According to DFT-r2SCAN, FeTiAs (space group P-62m) has a shear modulus of 87 GPa and a Young's modulus of 220 GPa.
At the DFT-r2SCAN level, KSi2O3N (space group P6322) shows a net moment of 0.00 μB/atom.
According to r²SCAN+rVV10, thallium bismuth telluride (space group R-3m) has a density of 8.00 g/cm³, an energy above competing phases of -36 meV/atom and a cohesive energy of 2.82 eV/atom. As measured, it has a density of 8.06 g/cm³.
At the r²SCANh level, HfZnN2 (space group P3m1) shows an energy of formation of -1.20 eV/atom.